First-principles data

* orthorhombic Al3GaP2As2 [Amm2], -1.6% axial strain in the [100] direction: HISS calculated Eg (direct) 2.364 eV
* Zr3HfO8 [I-42m]: mTASK calculated Eg (direct) 5.666 eV